Calculations on Mg2NiZn3 (R-3m) with PET-OMat-S (machine-learned potential) yield an arithmetic mean of the Voigt and Reuss shear moduli of 50.21 GPa, an aggregate Young's modulus Y (VRH) of 124.3 GPa, a C11 of 140.6 GPa, a C12 of 51.48 GPa, a C13 of 39.43 GPa and a C33 of 169.0 GPa.
With MACE-MPA-0 (machine-learned potential), we obtain for LaAgOSe (P4/nmm) an arithmetic mean of the Voigt and Reuss shear moduli of 31.50 GPa, an aggregate Young's modulus Y (VRH) of 81.93 GPa, a C11 of 134.5 GPa, a C12 of 49.77 GPa, a C13 of 46.91 GPa and a C33 of 80.28 GPa.
With PET-OMAD-S (machine-learned potential), we obtain for Sc2SbTe (P4/mmm) an arithmetic mean of the Voigt and Reuss shear moduli of 38.91 GPa, an aggregate Young's modulus Y (VRH) of 98.56 GPa, a C11 of 116.7 GPa, a C12 of 76.35 GPa, a C13 of 16.20 GPa and a C33 of 182.2 GPa.
With DFT-PBEsol, we obtain for CsYS2O8 (P-3m1) an arithmetic mean of the Voigt and Reuss shear moduli of 6.68 GPa, an aggregate Young's modulus Y (VRH) of 18.42 GPa, a C11 of 65.69 GPa, a C12 of 35.06 GPa and a C13 of 11.25 GPa.
Calculations on Bi2O2BrI (P4mm) with PET-OMat-S+D3(BJ) (machine-learned potential) yield an arithmetic mean of the Voigt and Reuss shear moduli of 19.41 GPa, an aggregate Young's modulus Y (VRH) of 49.53 GPa, a C11 of 110.5 GPa, a C12 of 51.36 GPa, a C13 of 19.56 GPa and a C33 of 26.67 GPa.
With SevenNet-0+D3(BJ) (machine-learned potential), we obtain for KRbTiF4Cl2 (Cm) an arithmetic mean of the Voigt and Reuss shear moduli of 9.07 GPa, an aggregate Young's modulus Y (VRH) of 23.67 GPa, a highest Gamma-point phonon wavenumber of the calculated cell of 580.2 1/cm, an excess enthalpy over a mechanical mixture of C2/m Rb2TiF4Cl2 and C2/m K2TiF4Cl2 of 2.360 meV/atom, a VRH Poisson's ratio of 0.305 and an isotropic aggregate V_P of 3.321 km s⁻¹.
With PET-OMat-S (machine-learned potential), we obtain for Cu4Zn2SiGeSe5S3 (P1) an arithmetic mean of the Voigt and Reuss shear moduli of 29.50 GPa, an aggregate Young's modulus Y (VRH) of 76.93 GPa, a highest Gamma-point phonon wavenumber of the calculated cell of 444.6 1/cm, an excess enthalpy over a mechanical mixture of P1 Cu4Zn2Si2Se5S3 and P1 Cu4Zn2Ge2Se5S3 of -0.563 meV/atom, a VRH Poisson's ratio of 0.304 and an isotropic aggregate V_P of 4.633 km s⁻¹.
With GAM, we obtain for Zn4SSe2Te (P-4m2) an arithmetic mean of the Voigt and Reuss shear moduli of 25.82 GPa, an aggregate Young's modulus Y (VRH) of 65.34 GPa, a C11 of 86.87 GPa, a C12 of 18.27 GPa and a C13 of 34.94 GPa.